At the r²SCAN level, Au substituting for Ag (site 2 of 3) in Ca4MgAg3 [P4/mmm] (1 in 12) shows a density of states within about 0.4 eV of the Fermi level of 0.698 states/eV per atom.

According to PBEsol, Nb2Fe3Al [P63/mmc] has an elastic constant C13 of 119.3 GPa, an elastic constant C33 of 354.1 GPa, an elastic constant C44 of 80.71 GPa, a highest zone-centre vibration of the computed cell of 448.9 cm⁻¹, a largest spin moment on one atom of 1.548 μB and a Poisson's ratio (Hill average) of 0.281.

According to vdW-DF-cx, substitutional tin on the lutetium site in LuVO4 (lutetium vanadium oxide) [C2/c] (1-in-4 replacement) (remark: doubtful: it includes the strain energy of another functional's geometry) has a substitution energy of 6.95 eV.

At the r²SCAN level, the (110) surface of MgScHfFe [P4mm] (4.3 Å film) shows a density of states within about 0.2 eV of the Fermi level of 0.891 states/eV per atom.

According to r²SCAN, a neutral aluminum vacancy defect (next to 8 Al, 3 Nb and 1 W) in intermetallic NbWAl6 [C2/m] (supercell size: 24 atoms, reference: pure elements) has a defect formation energy of 1.49 eV.

At the r2SCAN+SOC level, ZrSn3S5BrTe2 [Cm] (close pair) (remark: doubtful: it includes the strain energy of another functional's geometry) shows an interaction energy of the pair (negative for attraction) of -0.069 eV.

At the HISS level, substitutional cobalt on the ruthenium site in intermetallic Mg3Ru2Ga3 [P-62m] (1-in-6 replacement) shows a density of states within about 0.4 eV of the Fermi level of 0.349 states/eV per atom.

According to r2SCAN+D3(BJ), a neutral yttrium vacancy defect in Y2ScGaN4 (yttrium scandium gallium nitride) [C2/m] (supercell size: 32 atoms, reference: pure elements) (remark: doubtful: it includes the strain energy of another functional's geometry) has a defect formation energy of 8.57 eV.

At the HSE03+SOC level, the (11-20) surface plane of Ta2Mo2CN [P-3m1] (thickness t = 9.3 Å) shows a theoretical band gap of 0.00 eV.

At the r²SCAN level, ordered In0.5Al0.5S [C2/m] shows a density of states within about 0.4 eV of the Fermi level of 0.055 states/eV per atom.

According to HSE06, the (110) surface of MnPt4Ni5 [P4/m] (8.4 Å film) has a net moment of 1.12 μB/atom.

At the SOGGA11 level, a neutral manganese-on-nickel antisite defect (site 2 of 5) in MnNi14As (manganese nickel arsenide) [P4/mmm] (supercell size: 32 atoms, reference: pure elements) (remark: doubtful: it includes the strain energy of another functional's geometry) shows a defect formation energy of -0.13 eV.

According to HISS, the (110) surface plane of intermetallic Fe2Ir5Ni2 [C2/m] (thickness t = 10.6 Å) (remark: not the ground state) has a theoretical band gap of 0.00 eV.

At the r²SCAN level, the (001) surface plane of intermetallic TiTa5W6 [Immm] (thickness t = 13.6 Å) shows a work function of 4.89 eV.

According to r²SCAN, the neutral hydrogen interstitial in intermetallic Sr2In2Al [C2/m] (supercell size: 30 atoms, reference: pure elements) has a defect formation energy of -0.24 eV.

At the r²SCAN level, intermetallic ScAl2 [P6_3/mmc] shows a volume of 18.0 Å³/atom.